Computed values

formula & space group & system & method & result \\
\hline
Pd7Ni & Fm-3m & - & PBEsol & density of states within about 0.4 eV of the Fermi level 1.601 states/eV per atom; spin polarisation near the Fermi level -28.56 %; largest spin moment on one atom 0.968 μB \\
Pd2AgCuIn & R3m & gold atom occupying a silver lattice site (AuAg), substituted fraction x = 1/7 & PBEsol & density of states within about 0.4 eV of the Fermi level 0.526 states/eV per atom \\
V6WGe & Pm-3 & - & HSE06 & density of states within about 0.4 eV of the Fermi level 0.587 states/eV per atom \\
Fe6Ge2P & P-62m & neutral Ge vacancy, 27-atom cell & HSE06 & density of states within about 0.4 eV of the Fermi level 0.351 states/eV per atom; spin polarisation near the Fermi level -14.11 %; net spin moment of the cell 44.28 μB; largest spin moment on one atom 3.011 μB \\
BaSr3Pd & I4mm & - & r²SCAN & density of states within about 0.4 eV of the Fermi level 0.735 states/eV per atom \\
Ti2Zr2MoC5 & R3m & neutral Zr-on-Ti antisite (site 2 of 2), 40-atom cell & r2SCAN+D3(BJ) & density of states within about 0.4 eV of the Fermi level 0.227 states/eV per atom \\
Sc4Ru2ZnGa & R-3m & - & SG4 & density of states within about 0.4 eV of the Fermi level 0.570 states/eV per atom \\
W2MoVSe8 & Pmm2 & niobium atom occupying a tungsten lattice site (Nb_W) (site 2 of 2), substituted fraction x = 1/4 & HSE06 & density of states within about 0.4 eV of the Fermi level 0.277 states/eV per atom \\